Computed values

Within r²SCAN+rVV10, MgCd$_2$As$_2$ in P$\bar{3}$m1 is found to have a formation energy from the elements of -0.34 eV/atom.
Within DFT (r2SCAN), MgRhIrS$_4$ in Imma is found to have a formation energy from the elements of -0.85 eV/atom.
Within DFT (r2SCAN), CuAl$_3$Se in R$\bar{3}$m is found to have a formation energy from the elements of -0.35 eV/atom.
Within r²SCAN+rVV10, Na$_2$TiTeSe$_2$ in C2/m is found to have a formation energy from the elements of -1.21 eV/atom.
SnMo$_2$O$_8$ in C2/m was studied in vdW-DF3-opt2, where its formation energy from the elements equals -1.96 eV/atom.
Within DFT (PBEsol), CaScAg$_2$ in P4/mmm is found to have a formation energy from the elements of -0.30 eV/atom.
beta-ZrI$_2$ was studied in DFT (r2SCAN), where its formation energy from the elements equals -1.04 eV/atom. In experiments on ZrI2 (phase not stated), the formation enthalpy is -259 kJ/mol (298 K).
kyanite (Al$_2$SiO$_5$) was studied in DFT (r2SCAN), where its formation energy from the elements equals -3.22 eV/atom. In experiments on it, the formation enthalpy is -2593.8 kJ/mol (kyanite, 298.15 K).
Within DFT (r2SCAN), La$_2$HgThO$_6$ in R$\bar{3}$m is found to have a formation energy from the elements of -3.23 eV/atom.
Rb$_2$HgZn$_2$GeTe$_6$ in C2/c was studied in DFT (r2SCAN), where its formation energy from the elements equals -0.61 eV/atom.
ScMnCo$_4$Al$_2$ in I4$_1$/amd was studied in DFT (r2SCAN), where its formation energy from the elements equals -0.37 eV/atom.
Within r²SCAN+rVV10, K$_4$Pt in P4/mcc is found to have a formation energy from the elements of 0.08 eV/atom.
NaScB$_4$ in P6/mmm was studied in DFT (r2SCAN), where its formation energy from the elements equals -0.30 eV/atom.
Within DFT (r2SCAN), Zr$_5$C$_4$Cl$_2$ in P$\bar{3}$m1 is found to have a formation energy from the elements of -1.32 eV/atom.
Within r²SCAN+rVV10, InNbI3 in P-1 is found to have a formation energy from the elements of -0.46 eV/atom.
Within DFT (r2SCAN), MoSiP4 in R3m is found to have a formation energy from the elements of -0.23 eV/atom.